DFT results

Task: estimate the r2SCAN result for Er3GaS6 (space group Cmc21) (T = 600 K).
Answer: lattice thermal conductivity 1.7 W/(m K), isotopically pure lattice thermal conductivity 1.7 W/(m K), lattice thermal conductivity in 100 nm grains 1.2 W/(m K), lattice thermal diffusivity 0.92 mm²/s, isochoric heat capacity 1.82 MJ/(m³ K) and heat capacity weighted anharmonic linewidth percent of frequency 3.5

Q: What does r2SCAN give for Ba2TaN3 (space group C2/c) (T = 300 K)?
A: The lattice thermal conductivity is 1.8 W/(m K), the isotopically pure lattice thermal conductivity is 1.8 W/(m K), the lattice thermal conductivity in 100 nm grains is 1.4 W/(m K), the lattice thermal diffusivity is 1.1 mm²/s, the isochoric heat capacity is 1.70 MJ/(m³ K) and the heat capacity weighted anharmonic linewidth percent of frequency is 2.8.